Co2Ge4La3(010) surface [No. 12], 6.2 Å thick film by r2SCAN meta-GGA (remark: doubtful: it includes the strain energy of another functional's geometry) → surface energy σ 1.3 J m-2
As4La2NiRh3 [No. 115], arsenic-site germanium (Ge_As) (site 3 of 3), 12.5% Ge-doped by PBEsol+DMFT → maximum dynamically screened moment of a d shell in the paramagnetic state 0.123 Bohr magnetons, max. d-shell μ_inst 1.188 Bohr magnetons
monoclinic ZrO2 [P21/c], Ca substituting for Zr, 1 in 8 by HSE06 hybrid DFT (remark: doubtful: it includes the strain energy of another functional's geometry) → energy of substitution 7.4 eV
S3TeW2 [No. 8] by rVV10 → incompressibility 53 GPa